Crystal; Space group; System; Theory; Remark; Result
ruthenium; P6_3/mmc, #194; (0001) cleavage with C occupying interstitial sites on the fracture plane, 3.95 C atoms/nm² (1 per 4 primitive surface cells), charge-neutral supercell, cleaved between atomic layers 2.13 Å apart; r2SCAN; not checked against measurements; "change in unrelaxed cleavage energy per C atom with respect to the pristine crystal -0.77 eV; theoretical cohesive strength for rigid-block separation 40.4 GPa; relative change in maximum cleavage stress compared with the pristine crystal 2.0 %"
amorphous mixed oxide of indium, gallium and zinc in the atomic proportions 1:1:2; -; "Zn atom (bonded to 4 O; 3.58 Å from the defect) at an O vacancy holding one H (charge +1; as H on metal; the missing O was bonded to 1 In, 1 Ga and 2 Zn; nearest metals Zn at 1.6 Å, In at 2.0 Å, Ga at 2.5 Å, Zn at 3.1 Å and Zn at 3.3 Å)"; r2SCAN; "not checked against measurements; a learned potential made the glass; includes a lasting rearrangement of the glass; without the cell's charged background, about 0.2 eV higher per unit of positive charge; with the core hole its sign may differ"; "ΔEB(Zn 1s, initial state) with respect to the pristine-film Zn average -0.28 eV; initial-state Zn 1s core-level binding energy shift relative to the same atom in the defect-free structure 0.25 eV"
fluorine-passivated Si(100)-2×1 surface with one fluorine atom on each dimer atom; -; etch step (*Si)2(*SiF)Si• + CH2F2(g) → (*Si)2(*SiF)SiF + CH2F(g) (the dangling bond taking F from CH2F2), periodic slab with a lateral area of 1.18 nm²; transition-state theory on RPBE//r2SCAN+rVV10; "r2SCAN+rVV10 missed its lab check on barriers; semilocal DFT tends to lower or remove radicals' barriers"; "log base 10 of the number of barrier crossings per second per open site from the gas at 25 °C and 1 Torr -12.7; log base 10 of the number of barrier crossings per second per open site from the gas at 250 °C and 1 Torr -6.1; log base 10 of the number of barrier crossings per second per open site from the gas at 600 °C and 1 Torr -2.3"
interstitial H in amorphous InGaZnO4 of low density (5.24 g/cm³); -; 168-atom sample no. 6, Fermi level at the conduction band minimum, against ½H2; HISS; "a learned potential made the glass; not checked against measurements; corrected for the glass's own relaxation"; E_form (q = +1, most stable site) -0.47 eV
Br-covered Ge(111) with one adatom bound to each topmost Ge; -; etch step (*Ge)3GeBr + HBr(g) → (*Ge)2GeBr2 + *GeH (HBr breaking the Ge-Ge back bond), periodic slab with a lateral area of 1.25 nm²; HSE06-D3(BJ)//r2SCAN+rVV10; r2SCAN+rVV10 missed its lab check on barriers; "activation energy from the adsorbed state 3.37 eV; TS energy relative to isolated reactants 3.14 eV; reverse barrier height 1.31 eV; overall forward barrier (maximum energy rise between any two states in reaction order) 3.37 eV"
electron-impact fragmentation of SnI3 gas into a rearranged SnI2⁺ cation and the atomic anion I⁻; -; -; PBE0-D3(BJ)//ωB97X-D3(BJ); not checked against measurements; thermodynamic threshold energy at 0 K 6.81 eV
hydroxylated α-quartz SiO2(0001) (9.7 geminal silanols/nm²); -; etch step (*O)2SiF2 + HBr(g) → (*O)SiBrF2 + *OH (HBr breaking the Si-O back bond), periodic slab with a lateral area of 1.44 nm²; transition-state theory on r2SCAN+rVV10; this method missed its lab check on barriers; "log base 10 of the number of barrier crossings per second per open site from the gas at 25 °C and 1 Torr -21.9; log base 10 of the number of barrier crossings per second per open site from the gas at 250 °C and 1 Torr -11.8; log base 10 of the number of barrier crossings per second per open site from the gas at 600 °C and 1 Torr -6.4; common logarithm of the rate coefficient in s⁻¹ for crossing the barrier from the adsorbed state at 25 °C -20.1; common logarithm of the rate coefficient in s⁻¹ for crossing the barrier from the adsorbed state at 250 °C -6.5; common logarithm of the rate coefficient in s⁻¹ for crossing the barrier from the adsorbed state at 600 °C 0.7"
Ti2AlC; P6_3/mmc, #194; O hopping between interstitial positions, at the highest saddle for diffusion in three dimensions, O next to 1 Al and 3 Ti, host C displaced off the lattice sites; r2SCAN; -; "minimum O-Al distance 1.74 Å; minimum O-Ti distance 1.95 Å; offset of the oxygen atom from the closest occupied aluminum site (perfect-crystal position) 1.43 Å; off-centre distance of O from the nearest C vacancy site 2.6 Å"
gaseous LaCl2(SMe); -; name: dichloro(methanethiolato)lanthanum; binary-encounter-Bethe (BEB) theory on Hartree-Fock orbitals with an ωB97M-V threshold; "not checked against measurements; Hartree-Fock's electronic state may differ from DFT's"; "ionization rate constant Kiz for Maxwellian electrons at Te = 2 eV 5.9e-16 m³/s; ionization rate constant Kiz for Maxwellian electrons at Te = 3 eV 4.6e-15 m³/s; ionization rate constant Kiz for Maxwellian electrons at Te = 5 eV 2.8e-14 m³/s; ionization rate constant Kiz for Maxwellian electrons at Te = 10 eV 1.4e-13 m³/s"
pair of neutral Tl and Bi atoms in vacuum; -; pair energy minus the sum of the isolated-atom energies, lowest state found; scalar-relativistic r2SCAN; not checked against measurements; "energy relative to the separated atoms at R = 1 Å 442.8 eV; energy relative to the separated atoms at R = 1.1 Å 283.1 eV"
amorphous In-Zn oxide (In:Zn = 1:3); -; "Zn atom (neighbours O at 1.95, 1.97 and 2.03 Å; H at 1.64 Å; nearest metal Zn at 2.82 Å; 1.64 Å from the defect) at an O vacancy holding one H (charge -1; as H on metal; the missing O was bonded to 2 In and 2 Zn; nearest metals Zn at 1.8 Å, In at 2.0 Å, In at 2.3 Å, Zn at 2.4 Å and Zn at 3.3 Å)"; LAK ΔSCF on r2SCAN geometries; "not checked against measurements; a learned potential made the glass; it may ionize in a larger cell; metals trap two of the electrons, and in HSE06 such forms are almost never as stable as charge +1; without the cell's charged background, about 0.2 eV higher per unit of positive charge"; Zn 2p XPS binding energy shift vs. the mean over Zn atoms in the defect-free film 0.34 eV
rutile TiO2 with 1 Sn for Ti in 8 formula units; -; (110) film at +2% biaxial strain, space group Cm; LDA; not checked against measurements; "strain-induced energy change ΔE from the zero-stress state 33.1 meV per formula unit; ½(σ11 + σ22) in the film plane (positive when tensile) 7.7 GPa"
HfO2; Pca21; Si on Hf's site, charge +1, spin 1/2, about C1 symmetry, nucleus: Hf with 7 O at 2.04 to 2.32 Å, 3.54 Å from the atom with the most spin; r2SCAN on HSE06 geometries; the electron may be partly the host's own; Voronoi atomic spin population ρ -0.002 electrons
the aqueous half-reaction [V(H2O)6]³⁺ + e⁻ ⇌ [V(H2O)6]²⁺; -; -; r2SCAN-D4/SMD//B3LYP-D4 with 12 explicit outer waters; the method's mean absolute error on like measurements is 0.30 V; standard potential E° vs. SHE -0.42 V
hexagonal 2H-MoSe2 (P63/mmc) with Mo sites 4.17% occupied by Ta (6.7×10²⁰ dopants/cm³); -; layered bulk, neutral dopants in a periodic supercell, undoped r2SCAN+rVV10 lattice parameters, without SOC; TASK on r2SCAN+rVV10 geometries; not checked against measurements; "energy of the conduction valley at 0.25 of the way from K to H relative to the band edge (undoped host) 0.032 eV; change on doping in the energy of the conduction valley at 0.25 of the way from K to H relative to the band edge 0.018 eV; depth of the valence valley at K below the valence band edge (undoped host) 0.330 eV; change on doping in the depth of the valence valley at K below the valence band edge -0.077 eV"
CH3Br(a) → CH3(a) + Br(a) on the Si-terminated (111) face of TiSi2, Strukturbericht C54; -; -; harmonic transition-state theory on optB88-vdW//rev-vdW-DF2; the same calculation in rev-vdW-DF2 missed its lab check on barriers; "log10 of the rate constant of the forward reaction in s⁻¹ at 200 °C 5.3; log10 of the rate constant of the forward reaction in s⁻¹ at 300 °C 6.7; log10 of the rate constant of the forward reaction in s⁻¹ at 400 °C 7.6; log10 of the reverse reaction rate per site in s⁻¹ at unit coverages and 300 °C -3.7; log10 of the reaction probability per gas-surface collision at 300 °C -5.1"
otherwise clean Si0.25Ge0.75(001)-(2×1) coherently strained to Si (−3.0% strain); -; reaction Cl* + H* → HCl(g) (recombinative desorption) at the two atoms of one dimer (Si-Cl and Si-H), 2.36 nm² slab cell; r2SCAN+rVV10; "this method missed its lab check on barriers; one random arrangement of the alloy; the saddle may be that of another motion"; "activation barrier 2.52 eV; reverse reaction barrier measured from an intermediate 1.27 eV; maximum uphill energy along the full pathway through desorption, from any state to any later one 2.85 eV"
the aqueous cleavage of the Si-Si bond of SiH2(SiH3)-SiH3 (a cluster model of silicon) by HCl; -; 3 further explicit waters, etchant at 1 mol/L, its parts already together, direct path with no adduct; ωB97M-V/SMD//B3LYP-D4; this method missed its lab check; "activation free energy at 25 °C (largest rise from the reactants or any earlier minimum) 126.4 kJ mol⁻¹; log10 of the reaction rate per bond in 1/s from the Eyring equation at 25 °C with the preassociated etchant complex at 1 M -9.4"
amorphous mixed oxide of indium, gallium and zinc in the atomic proportions 2:1:1; -; O atom (bonded to 2 In and 1 Zn at 1.85 to 2.16 Å), pristine, quenched model 7; r2SCAN; "such values missed their lab check; a learned potential made the glass"; "NQCC C_Q for ¹⁷O 4.33 MHz; quadrupolar asymmetry 0.62"
the gas-phase ion-pair formation e⁻ + Hf(MeCp)2Me(OMe) → Hf(MeCp)Me(OMe)⁺ + MeCp⁻ + e⁻; -; -; B2GP-PLYP-D3(BJ)//ωB97X-D3(BJ); not checked against measurements; thermodynamic threshold energy at 0 K 8.30 eV
substitutional I at the Al site 2.1 Å below the Al/Ni-terminated NiAl(110) surface; -; -; rev-vdW-DF2; this method missed its lab check on pure metals; "reaction energy for substituting I for Al, consuming HI(g) and yielding ½ H2(g) and Al(s) 4.08 eV; impurity segregation energy, E(this site) − E(same site type 4.2 Å deep) -0.30 eV"
beta-Ga2O3; C2/m; Cr on Ga's site, charge 0, spin 3/2, on the Ga site with 6 O at a mean 2.00 Å, about Cs symmetry, nucleus: Ga with 6 O at 1.94 to 2.08 Å, 3.08 Å from the atom with the most spin, mean of 2 alike; r2SCAN on HSE06 geometries; "the isotropic part lacks core polarization; in a test radical the isotropic part was over 25% off the all-electron value"; "⁶⁹Ga isotropic hyperfine coupling 20.4 MHz; ⁶⁹Ga anisotropic hyperfine parameter b (A∥ = a + 2b) 0.85 MHz"
gas-phase reaction AlCl2(NMe2) → AlCl(NMe2) + Cl; -; -; ωB97M-V//PBE0-D3(BJ); not checked against measurements; "BDE at 298 K 505.8 kJ mol⁻¹; Gibbs energy change on reaction at 298 K and 1 bar 464 kJ mol⁻¹; Gibbs energy change on reaction at 500 K and 1 bar 435 kJ mol⁻¹; Gibbs energy change on reaction at 700 K and 1 bar 406 kJ mol⁻¹"
process e⁻ + AlCl(OSiH3) → AlCl⁻ + SiH3O (DEA, gas phase); -; -; r2SCAN-D4//ωB97X-D3(BJ); not checked against measurements; thermodynamic threshold energy at 0 K 3.50 eV